{"compound": "Na2ZrCl6", "space_group": "R-3", "system": "sheet, 3 layers", "method": "DFT-LDA", "ionization potential [eV]": 8.19}
{"compound": "Sr3InO", "space_group": "Pm-3m", "system": "neutral O vacancy, 40-atom cell", "method": "HSE06 hybrid DFT", "density of states within about 0.4 eV of the Fermi level [states/eV per atom]": 0.561}
{"compound": "KNa2VO4", "system": "(100)-oriented film, slab thickness of about 14 Å, indexed in the ordered cell, O atoms nearest the surface replaced with Se", "method": "DFT (PBEsol)", "mean distance to the nearest neighbour [Å]": 2.025, "height between the outermost atoms [Å]": 14.65, "distance from a replaced site to the nearest atom of the rest of the film [Å]": 2.286}
{"compound": "hexagonal CaCu2Ge", "space_group": "P63/mmc, No. 194", "method": "r2SCAN meta-GGA", "lattice constant a [Å]": 4.150, "lattice constant c [Å]": 9.869, "density [g/cm³]": 5.411, "mean distance to the nearest neighbour [Å]": 2.565, "shortest distance between two atoms [Å]": 2.441}
{"compound": "(100) orthorhombic Mg2Pd5Al surface", "space_group": "Pbam, No. 55", "system": "10.8 Å thick film", "method": "r2SCAN meta-GGA", "mean distance to the nearest neighbour [Å]": 2.570, "distance between the film's outermost nuclei [Å]": 9.865, "shortest distance between two atoms [Å]": 2.491}
{"compound": "tetragonal HfRuPtSi2", "space_group": "I-4m2, No. 119", "method": "WC", "remark": "doubtful: it includes the strain energy of another functional's geometry", "formation energy [eV per atom]": -0.81}
{"compound": "(001) monoclinic Pd5S2 surface", "space_group": "C2/c, No. 15", "system": "13.4 Å thick film", "method": "N12", "work function [eV]": 4.83}
{"compound": "(100) monoclinic GaTaO4 surface", "space_group": "C2/m, No. 12", "system": "12.0 Å thick film", "method": "HSE06 hybrid DFT", "mean distance to the nearest neighbour [Å]": 1.877, "distance between the film's outermost nuclei [Å]": 11.92, "shortest distance between two atoms [Å]": 1.747}
{"compound": "orthorhombic Pb4Se3Te", "space_group": "Imm2, No. 44", "system": "Sb atom occupying a Pb lattice site (site 2 of 3), site fraction 1/16", "method": "HSE06 hybrid DFT", "calculated widest gap near the Fermi level [eV]": 0.332, "calculated gap between filled and empty levels [eV]": 0.000}
{"compound": "tetragonal HfAu5Zn4", "space_group": "P4/mmm, No. 123", "method": "r2SCAN meta-GGA", "formation energy [eV per atom]": -0.29}
{"compound": "tetragonal Ta2Ru3", "space_group": "I4/mmm, No. 139", "method": "DFT-LDA", "density of states within about 0.2 eV of the Fermi level [states/eV per atom]": 0.723}
{"compound": "triclinic TlCrBF6", "space_group": "P1, No. 1", "method": "r2SCAN meta-GGA", "onset of strong absorption (10 per μm) [eV]": 5.824, "reflectance at 589 nm [%]": 4.657, "refractive index at 589 nm": 1.550, "extinction coefficient at 589 nm": 0.000, "refractive index at 193 nm": 1.872, "extinction coefficient at 193 nm": 0.605}
{"compound": "(110) monoclinic La4Pd2Sn5 surface", "space_group": "C2/m, No. 12", "system": "4.3 Å thick film", "method": "r2SCAN meta-GGA", "density of states within about 0.2 eV of the Fermi level [states/eV per atom]": 0.813}
{"compound": "tetragonal K2PdF4", "space_group": "P4/mmm, No. 123", "system": "neutral K vacancy defect, 28-atom host supercell", "method": "r2SCAN+D3(BJ)", "net spin moment of the cell [μB]": 1, "largest spin moment on one atom [μB]": 0.201}
{"compound": "Rh2Pd", "space_group": "P-3m1", "system": "(0001) surface, 19.8 Å film", "method": "r2SCAN meta-GGA", "mean distance to the nearest neighbour [Å]": 2.681, "distance between the film's outermost nuclei [Å]": 17.64, "shortest distance between two atoms [Å]": 2.649}
{"compound": "rhombohedral Ta3TiVC5", "space_group": "R3m, No. 160", "system": "Hf atom occupying a Ta lattice site (site 3 of 3), site fraction 1/12", "method": "BLYP", "remark": "doubtful: it includes the strain energy of another functional's geometry", "substitution energy [eV]": -0.80}
{"compound": "tetragonal SrMg2Rh2", "space_group": "P4/mbm, No. 127", "method": "DFT (PBEsol)", "density of states within about 0.4 eV of the Fermi level [states/eV per atom]": 0.508}
{"compound": "tetragonal MgZrNi2Bi2", "space_group": "I-42d, No. 122", "method": "PET-OMat-S (machine-learned potential)", "shear modulus (Hill average) [GPa]": 50.99, "Young's modulus (Hill average) [GPa]": 128.4, "elastic constant C11 [GPa]": 166.5, "elastic constant C12 [GPa]": 52.96, "elastic constant C13 [GPa]": 49.88, "elastic constant C33 [GPa]": 162.2}
{"compound": "(010) monoclinic BaCuBiSe3 surface", "space_group": "P21/m, No. 11", "system": "6.2 Å thick film", "method": "HSEsol", "remark": "doubtful: it includes the strain energy of another functional's geometry", "surface energy [J/m²]": 0.58}
{"compound": "Ti5Ge3", "space_group": "P63/mcm", "system": "Pt substituting for Ge, 1 in 12", "method": "HSE12s", "density of states within about 0.4 eV of the Fermi level [states/eV per atom]": 0.486}
{"compound": "monoclinic Cu2C2N2TeS", "space_group": "Pm, No. 6", "method": "HSE06 hybrid DFT", "volume [Å³ per atom]": 21.0}
{"compound": "orthorhombic Mg3HfTi2Pd6", "space_group": "Cmmm, No. 65", "method": "HSE06 hybrid DFT", "volume [Å³ per atom]": 16.6}
{"compound": "monoclinic Ca3Pt6PdB2", "space_group": "C2/m, No. 12", "method": "r2SCAN meta-GGA", "density of states within about 0.4 eV of the Fermi level [states/eV per atom]": 0.246}
{"compound": "Pd3Ni4", "space_group": "R3m", "system": "Mn substituting for Ni (site 4 of 4), 6.25% Mn", "method": "DFT (PBEsol)", "lattice constant a [Å]": 2.628, "lattice constant c [Å]": 43.83, "mean distance from the doped site to its 12 nearest neighbours [Å]": 2.588, "change in volume per atom [%]": 0.618}
{"compound": "beta-PbO2", "space_group": "P42/mnm", "system": "S substituting for O, 1 in 16", "method": "r2SCAN meta-GGA", "lattice constant a [Å]": 5.072, "lattice constant c [Å]": 3.440, "mean distance from the doped site to its 3 nearest neighbours [Å]": 2.523, "change in volume per atom [%]": 3.989}
{"compound": "tetragonal CdSnBi2", "space_group": "I-42d, No. 122", "method": "r2SCAN+SOC", "density of states within about 0.2 eV of the Fermi level [states/eV per atom]": 0.121}
{"compound": "orthorhombic In2GaAs2Sb", "space_group": "Pmm2, No. 25", "system": "P atom occupying an As lattice site (site 3 of 4), site fraction 1/8", "method": "r2SCAN meta-GGA", "calculated gap between filled and empty levels [eV]": 0.000}
{"compound": "(101) tetragonal Co4Pt5Cu surface", "space_group": "P4/mmm, No. 123", "system": "10.6 Å thick film", "method": "EAM (force field)", "surface energy [J/m²]": 2.63}
{"compound": "SrHOBr", "space_group": "C2/m", "method": "HSE06 hybrid DFT", "formation energy [eV per atom]": -2.14}
{"compound": "(10-10) trigonal Cs3ClBr2 surface", "space_group": "P-3m1, No. 164", "system": "8.7 Å thick film", "method": "DFT (PBEsol)", "calculated smallest direct gap [eV]": 3.242}
{"compound": "pyrite-type RuSe2", "system": "neutral Se vacancy defect, Se-rich environment, 24 atoms per supercell", "method": "r2SCAN meta-GGA", "formation energy [eV]": 3.67}
{"compound": "Po", "space_group": "Pm-3m", "system": "(311) surface, 8.0 Å film", "method": "HSE06 hybrid DFT", "work function [eV]": 4.30}